DFT-LDA run on InGaF6 (space group R-3) finished: average electron effective mass = 0.47 m_e
DFT (PBEsol) run on SrRaSTe (space group R3m, rhombohedral) finished: average electron effective mass = 0.40 m_e
AM05 run on Be3Cd3S2Se4 (space group P3m1, trigonal) finished: average electron effective mass = 0.17 m_e
PBEsol+D3(BJ) run on ordered Mg0.5Cd0.5GeP2 (space group I-4, tetragonal) finished: average electron effective mass = 0.13 m_e
r2SCAN meta-GGA run on RbKO (rubidium potassium oxide) (space group R-3m, rhombohedral) finished: average electron effective mass = 0.39 m_e
HSE06 hybrid DFT run on MgCd2ZnO4 (space group Imma) finished: average electron effective mass = 0.22 m_e
r2SCAN meta-GGA run on Zn2ScSbS5O (space group P1, triclinic) finished: average electron effective mass = 1.83 m_e
vdW-DF-cx run on In2CdF4 (indium cadmium fluoride) (space group I4/mmm, tetragonal) finished: average electron effective mass = 0.31 m_e
r2SCAN meta-GGA run on Ba2SH2 (space group P-3m1, trigonal) finished: average electron effective mass = 0.70 m_e
DFT-LDA run on K2TlAsI6 (space group R3) finished: average electron effective mass = 0.33 m_e
r2SCAN meta-GGA run on In2Ga3AlN6 (indium gallium aluminum nitride) (space group P3m1, trigonal) finished: average electron effective mass = 0.15 m_e
HSE06 hybrid DFT run on RhSc3S6 (rhodium scandium sulfide) (space group R-3, rhombohedral) finished: average electron effective mass = 0.86 m_e